monoclinic AgRbSeTe2 in C2/c by r²SCAN => mean distance between the silver site and the 2 closest atoms 2.802 angstrom